Computed values

MS2 predicts that a neutral In self-interstitial (In_i) in InGaTe2 in R-3m (periodic cell with 28 atoms) has a density of states within about 0.4 eV of the Fermi level of 0.424 states/eV per atom. r2SCAN gives Ta3Nb4VC5N3 in Cm a density of states within about 0.4 eV of the Fermi level of 0.564 states/eV per atom and an energy of mixing from Ta3Nb4VN8 and Ta3Nb4VC8 in the Cm structure of -14.46 meV/atom. r2SCAN gives Ni3Ti-type HfPt3 a density of states within about 0.4 eV of the Fermi level of 0.186 states/eV per atom. vdW-DF-cx predicts that elemental iron in Fm-3m (remark: doubtful) has a density of states within about 0.4 eV of the Fermi level of 1.625 states/eV per atom. PBE gives Hf4TiCrC2N4 in Amm2 a density of states within about 0.4 eV of the Fermi level of 0.297 states/eV per atom, a spin polarisation near the Fermi level of 4.71 % and a largest spin moment on one atom of 2.223 μB. PBEsol predicts that a neutral Cu-on-Ru antisite defect (Cu_Ru) in RuCuAl4 in R-3m (periodic cell with 24 atoms) has a density of states within about 0.4 eV of the Fermi level of 0.401 states/eV per atom. PBE gives the neutral Ni vacancy (V_Ni) in Ni2In3 in P-3m1 (periodic cell with 30 atoms) a density of states within about 0.4 eV of the Fermi level of 0.365 states/eV per atom. PBE+D3(BJ) predicts that the neutral Se vacancy (V_Se) in 1T-titanium(IV) selenide (periodic cell with 27 atoms) has a density of states within about 0.4 eV of the Fermi level of 0.410 states/eV per atom. SCAN gives the neutral Sb vacancy (V_Sb) in marcasite-type nickel diantimonide (periodic cell with 24 atoms) a density of states within about 0.4 eV of the Fermi level of 0.459 states/eV per atom. LDA predicts that a neutral Ge vacancy (site 6 of 7) in SiGe7 in Cm (32-atom cell) has a density of states within about 0.4 eV of the Fermi level of 0.158 states/eV per atom. PBE predicts that In substituting for Pd in SrPd2As2 in P4/mmm (25% In) has a density of states within about 0.4 eV of the Fermi level of 0.379 states/eV per atom. PBEsol predicts that a neutral Zr vacancy (site 2 of 2) in ScInZr2N4 in R3m (32-atom cell) has a density of states within about 0.4 eV of the Fermi level of 0.129 states/eV per atom. PBEsol gives InGaAl2N4 in P4mm a density of states within about 0.4 eV of the Fermi level of 0.043 states/eV per atom. AM05 gives a neutral N self-interstitial (N_i) in rock salt scandium(III) nitride (periodic cell with 32 atoms) (remark: doubtful) a density of states within about 0.4 eV of the Fermi level of 0.141 states/eV per atom. LDA predicts that Zn3InSe3S in P4/mmm has a density of states within about 0.4 eV of the Fermi level of 0.120 states/eV per atom and a highest zone-centre vibration of the computed cell of 273.7 cm⁻¹. PBEsol predicts that the neutral Se vacancy (V_Se) in CuRh2Se4 in I4_1/amd (periodic cell with 28 atoms) has a density of states within about 0.4 eV of the Fermi level of 0.427 states/eV per atom. LDA predicts that a neutral Al vacancy in BAlSb2 in R3m (28-atom cell) has a density of states within about 0.4 eV of the Fermi level of 0.203 states/eV per atom. PBE predicts that W3Ge2Si4 in Fmm2 has a density of states within about 0.4 eV of the Fermi level of 0.177 states/eV per atom. PBE+D3(BJ) gives Ta2Se5 in C2/m a density of states within about 0.4 eV of the Fermi level of 0.428 states/eV per atom. PBE predicts that TaNb2Ge6 in C222 has a density of states within about 0.4 eV of the Fermi level of 0.358 states/eV per atom, a shear modulus (Hill average) of 107.0 GPa, a Young's modulus (Hill average) of 257.9 GPa, a highest zone-centre vibration of the computed cell of 254.3 cm⁻¹ and an energy of mixing from TaGe2 and NbGe2 in the P6222 structure of -1.129 meV/atom. PBEsol gives a substitutional O impurity at the N site (O_N) in Ti4C3N in Pm-3m (1 in every 4 substituted) a density of states within about 0.4 eV of the Fermi level of 0.263 states/eV per atom. r2SCAN predicts that O substituting for N (site 4 of 6) in HfTiN2 in P3m1 (16.7% O) has a density of states within about 0.4 eV of the Fermi level of 0.369 states/eV per atom. r2SCAN predicts that a neutral Zr self-interstitial (Zr_i) in ZrWN2 in P-6m2 (periodic cell with 32 atoms) has a density of states within about 0.4 eV of the Fermi level of 0.376 states/eV per atom. r2SCAN+D3(BJ) predicts that a substitutional Br impurity at the Se site (Br_Se) (next to 3 Ti) in HfTiSe4 in P-3m1 (1 in every 16 substituted) (remark: doubtful: the average over energy may be far from the value at the Fermi level itself, and can even change the other way) has a density of states within about 0.4 eV of the Fermi level of 0.230 states/eV per atom.